Q: What does PBE give for PdIr3GeSi [No. 51] (lattice fixed to that of PdNi3GeSi)?
A: The density of states within about 0.4 eV of the Fermi level is 0.534 states/eV per atom.

Task: estimate the TPSS result for Ti4V3N7 [C2/m] (+2% uniaxial strain along [100]).
Answer: density of states within about 0.4 eV of the Fermi level 0.481 states/eV per atom

Task: estimate the PBEsol result for lead ruthenium oxide (PbRuO4) [No. 113] (under biaxial strain of -3% in the (100) plane, other dimensions fixed) (remark: doubtful: the average over energy may be far from the value at the Fermi level itself, and can even change the other way).
Answer: density of states within about 0.4 eV of the Fermi level 0.430 states/eV per atom

Task: estimate the PBE+SOC result for TaSiC2 [No. 156].
Answer: density of states within about 0.4 eV of the Fermi level 0.341 states/eV per atom

Task: estimate the rVV10 result for tin zirconium molybdenum sulfide (Sn2ZrMo2S10) [No. 164].
Answer: density of states within about 0.4 eV of the Fermi level 0.365 states/eV per atom, spin polarisation near the Fermi level -0.91 % and largest spin moment on one atom 0.097 μB

Task: estimate the SCAN result for titanium cobalt nickel silicide (Ti4CoNi3Si4) [No. 6] (under biaxial strain of +1% in the (001) plane).
Answer: density of states within about 0.4 eV of the Fermi level 0.583 states/eV per atom

Q: What does rSCAN give for niobium titanium silicide (NbTi3Si8) [No. 25] (uniaxially strained by -2% along [100]) (remark: doubtful: the average over energy may be far from the value at the Fermi level itself, and can even change the other way)?
A: The density of states within about 0.4 eV of the Fermi level is 0.292 states/eV per atom.

Q: What does PBE give for chromium telluride (Cr5Te8) [No. 164]?
A: The density of states within about 0.4 eV of the Fermi level is 0.439 states/eV per atom, the spin polarisation near the Fermi level is 67.87 % and the largest spin moment on one atom is 3.081 μB.

Q: What does r2SCAN+D3(BJ) give for LiSb3Se8 [P21/c] (at 3 GPa)?
A: The density of states within about 0.4 eV of the Fermi level is 0.296 states/eV per atom.

Q: What does PBE give for W2Ni3Si [P63/mmc] (-1% uniaxial strain along [0001])?
A: The density of states within about 0.4 eV of the Fermi level is 0.948 states/eV per atom, the energy relative to the unstrained cell is 1.702 meV/atom and the uniaxial stress, positive in tension is -4.137 GPa.

Task: estimate the PBEsol result for Si7Ge3Sn4 [No. 160] (under biaxial strain of +1% in the (10-10) plane).
Answer: density of states within about 0.4 eV of the Fermi level 0.140 states/eV per atom, energy relative to the unstrained cell 2.007 meV/atom and mean in-plane stress, positive in tension 1.259 GPa

Q: What does PBEsol give for orthorhombic TiNiSi [No. 62] (under biaxial strain of +3% in the (001) plane)?
A: The density of states within about 0.4 eV of the Fermi level is 0.605 states/eV per atom, the energy relative to the unstrained cell is 22.34 meV/atom and the mean in-plane stress, positive in tension is 9.079 GPa.

Q: What does r2SCAN give for ordered Si3.5Ge1.5C2 [No. 160] (at p = 3 GPa)?
A: The density of states within about 0.4 eV of the Fermi level is 0.223 states/eV per atom.

Task: estimate the GFN1-xTB (tight binding) result for WMo2ReS8 [Cm] (-4.5% uniaxial strain along [010], other dimensions held) (remark: doubtful: it relaxed to a cell whose proportions differ from the given one's by over 8%).
Answer: density of states within about 0.4 eV of the Fermi level 0.237 states/eV per atom, energy relative to the unstrained cell 16.50 meV/atom and uniaxial stress, positive in tension -6.551 GPa

Task: estimate the PBEsol result for V4AlC3 MAX phase (under biaxial strain of +3% in the (0001) plane).
Answer: density of states within about 0.4 eV of the Fermi level 0.507 states/eV per atom

Q: What does LDA give for vanadium tungsten molybdenum sulfide (VW2MoS8) [No. 187] (lattice fixed to that of NbW2MoS8)?
A: The density of states within about 0.4 eV of the Fermi level is 0.202 states/eV per atom, the spin polarisation near the Fermi level is -6.87 % and the largest spin moment on one atom is 0.283 μB.

Q: What does PBEsol give for hafnium zirconium aluminum nitride (HfZrAlN3) [No. 156] (lattice fixed to that of HfZrCrN3)?
A: The density of states within about 0.4 eV of the Fermi level is 0.191 states/eV per atom.

Task: estimate the r2SCAN+D3(BJ) result for barium palladium mercury oxide (Ba2Pd7Hg3O14) [No. 12] (+2.4% strain along the [001] axis, no transverse cell relaxation).
Answer: density of states within about 0.4 eV of the Fermi level 0.162 states/eV per atom

Task: estimate the r2SCAN+D3(BJ) result for NbW3S4Se4 [Pm] (-0.75% uniaxial strain along [010]).
Answer: density of states within about 0.4 eV of the Fermi level 0.234 states/eV per atom, energy relative to the unstrained cell 0.736 meV/atom and uniaxial stress, positive in tension -1.564 GPa

Task: estimate the PBE result for iron digermanide [No. 69] (under biaxial strain of +2% in the (001) plane, other dimensions fixed).
Answer: density of states within about 0.4 eV of the Fermi level 0.447 states/eV per atom and largest spin moment on one atom 1.425 μB
In the lab, unstrained FeGe2 (I4/mcm) shows an ordered moment of 1 μB (for Fe, 4.2 K, approximate).

Task: estimate the r2SCAN result for RuGe2 [Cmce] (+2% biaxial strain in the (001) plane).
Answer: density of states within about 0.4 eV of the Fermi level 0.542 states/eV per atom, energy relative to the unstrained cell 5.651 meV/atom and mean in-plane stress, positive in tension 2.843 GPa

Task: estimate the r2SCAN result for niobium nickel silicide (Nb4NiSi) [No. 124].
Answer: density of states within about 0.4 eV of the Fermi level 0.818 states/eV per atom

Task: estimate the AM05 result for hafnium tantalum niobium carbide (HfTa2Nb2C5) [No. 2] (ordered P-1 structure).
Answer: density of states within about 0.4 eV of the Fermi level 0.305 states/eV per atom

Task: estimate the r2SCAN result for Ti3C2Ge [P63/mmc] (-3% uniaxial strain along [1-100], other dimensions held).
Answer: density of states within about 0.4 eV of the Fermi level 0.295 states/eV per atom